compound; method; remark; threshold voltage shift [V]; Δt (thickness added to the stack) [angstrom]; energy relative to the crystalline oxide, normalised per cation [eV]
amorphous SiO2/HfO2 with an oxide layer of 75% Al and 25% Th; r²SCAN; a learned potential made the glass; 0.058; 2.25; 0.447